Ta4Ir in I4/m by SevenNet-0 (machine-learned potential) → modulus of rigidity (Hill average) 25.03 GPa, E_VRH 72.29 GPa, elastic constant C11 243.8 GPa, elastic constant C12 188.2 GPa, elastic constant C13 209.1 GPa, elastic constant C33 246.7 GPa
FeIr3 in P63/mmc, on the lattice of WIr3 by DFT (PBEsol) → computed band gap 0.0 eV
In3NAs2 in P3m1 by DFT (PBEsol) → electronic density of states near the Fermi level (within about 0.4 eV) 0.134 states/eV per atom
YCuSi in P4/nmm by BEEF-vdW → formation energy from the elements -0.6 eV atom⁻¹
Mg3HfAu4 in P4/mmm by MACE-MPA-0 (machine-learned potential) → incompressibility 83 GPa
C4H6N6Se3 in C2/c by HSE06+D3 → cell volume per atom 13 Å³/atom
Nb3Se4 in P63/m by GFN1-xTB (tight binding) → incompressibility 43 GPa
WNi5Al4 in P4/mmm, +3% biaxial strain in the (001) plane by DFT (PBEsol) → electronic density of states near the Fermi level (within about 0.2 eV) 0.618 states/eV per atom, mean in-plane stress σ∥ (positive = tensile) 5.089 GPa